| Formula | Case | Theory | Remark | Initial-state In 1s binding energy relative to the average for indium in the defect-free film [eV] | Initial-state contribution to the In 1s binding energy shift, referenced to the same atom with no defect present [eV] |
|---|---|---|---|---|---|
| a-InGaZnO4 model prepared by cooling at 270 K/ps | In atom (bonded to 5 O; 3.25 Å from the defect) at interstitial H (charge +1; as a hydroxyl; nearest metals Ga at 2.3 Å, Ga at 2.7 Å, Zn at 2.7 Å, In at 2.8 Å and Zn at 3.0 Å) | r²SCAN | not checked against measurements; a learned potential made the glass; without the cell's charged background, about 0.2 eV higher per unit of positive charge; with the core hole its sign may differ | 0.44 | 0.14 |